We ran r2SCAN+rVV10 on a free-standing (011) slab of polar orthorhombic (Pca21) Hf0.5Zr0.5O2 with 8 cation layers (polar axis c, Hf and Zr in alternate planes, 1×2 cell, with 3 × (F⁻ added on the positive face and O replaced by F on the negative face) per 75 Å² cell) (remark: not checked against measurements; includes the effect of the field from its faces' net charge) and found that its surface excess energy per unit area, averaged over the top and bottom surfaces and referenced to the crystal and free HF and H2O at 0 K is 0.927 J/m^2 and its energy measured from bulk monoclinic (P21/c) and reservoirs of free HF and H2O at 0 K is 309.6 meV per cation.

When a free-standing (111) slab of polar orthorhombic (Pca21) ZrO2 with 5 cation layers (polar axis c, with 1 × (O added as a peroxide) on each face per 46 Å² cell) is calculated with r2SCAN+rVV10 (remark: not checked against measurements; includes the effect of the field from its faces' net charge; it may have no barrier to the lower form; only metastable), the slab energy in excess of the bulk crystal and free O2 at 0 K, divided by the total area of both surfaces is 1.674 J/m^2, the ΔE vs. bulk m-phase (P21/c) and free O2 at 0 K is 512.7 meV per cation, the reaction energy per O added to the bare film as a peroxide from O2 (negative if favourable) is 0.242 eV and the ΔE above the lowest-energy configuration found for the same film is 36 meV per cation.

We ran r2SCAN on r2SCAN+rVV10 geometries on a free-standing (001) slab of polar orthorhombic (Pca21) HfO2 with 2 cation layers (polar axis c, 1×2 cell, with 1 × (O²⁻ added on the positive face and O²⁻ taken off on the negative face) per 52 Å² cell, faces named by its polarization as cut) (remark: not checked against measurements; the film left that phase as it relaxed, and what it became depends on the search) and found that its surface excess energy per unit area relative to the parent crystal, averaged over both sides is 1.433 J/m^2, its total energy relative to the bulk m-phase (P21/c) is 1233.3 meV per cation and its vacuum level difference between the polar faces (positive minus negative) is 0.00 eV.

When a free-standing (0001) film of 2 cation layers cut from wurtzite (P63mc) ZnO (bare, faces named by its polarization as cut) is calculated with HSE06 on r2SCAN+rVV10 geometries (remark: not checked against measurements; the film left that phase as it relaxed, and what it became depends on the search), the surface excess energy per unit area relative to the parent crystal, averaged over both sides is 0.664 J/m^2, the formation energy E_f with respect to bulk wurtzite (P63mc) is 374.8 meV per cation and the vacuum level difference between the polar faces (positive minus negative) is -0.02 eV.

When a free-standing (10-11) film of 2 cation layers cut from hexagonal (P-3m1) La2O3 (indexed on a 3.9 × 3.9 × 6.1 Å cell, bare) is calculated with r2SCAN on r2SCAN+rVV10 geometries (remark: not checked against measurements; the film left that phase as it relaxed, and what it became depends on the search), the surface excess energy per unit area relative to the parent crystal, averaged over both sides is 0.723 J/m^2, the energy relative to the bulk hexagonal (P-3m1) phase is 617.5 meV per cation and the unsigned vacuum potential jump ΔV_vac between opposite faces is 0.00 eV.

When a substrate-free film with 3 layers of cations cut parallel to (010) from a theta-phase Al2O3 crystal (C2/m) (indexed on a 11.8 × 2.9 × 5.6 Å cell, bare) is calculated with LDA on r2SCAN+rVV10 geometries (remark: not checked against measurements; the film left that phase as it relaxed, and what it became depends on the search), the surface excess energy per unit area relative to the parent crystal, averaged over both sides is 1.527 J/m^2, the energy relative to the bulk α (corundum, R-3c) phase is 1145.7 meV per cation and the unsigned vacuum potential jump ΔV_vac between opposite faces is 0.00 eV.

We ran r2SCAN+rVV10 on a free-standing (0001) film of 2 cation layers cut from wurtzite (P63mc) AlN (2×2 cell, with 3 × (OH⁻ added on the positive face and H⁺ added on the negative face) per 33 Å² cell, faces named by its polarization as cut) (remark: not checked against measurements; the film left that phase as it relaxed, and what it became depends on the search; the phase may yet survive in DFT) and found that its slab energy in excess of the bulk crystal and free H2O at 0 K, divided by the total area of both surfaces is -0.164 J/m^2 and its excess energy over bulk wurtzite (space group P63mc) and isolated H2O at 0 K is -85.1 meV per cation.